Simulation summary

When Co3Ga4Mg9O9 (P4/mmm, tetragonal) is calculated with r²SCAN, the mass per unit volume is 5.29 g cm⁻³, the formation energy with respect to competing phases is 73 meV atom⁻¹, the cohesive energy Ec is 4.78 eV atom⁻¹ and the D(EF) is 0.06 per eV per atom.
We ran r²SCAN+rVV10 on GeSc4Si2Te (Cmcm, orthorhombic) and found that its mass per unit volume is 4.52 g cm⁻³, its cohesive energy Ec is 5.13 eV atom⁻¹ and its D(EF) is 0.485 per eV per atom.